NaAlHf$_2$O$_6$ (space group R3, #146) by r²SCAN → frequency of the highest optical mode at Γ in the computed cell 806.4 cm-1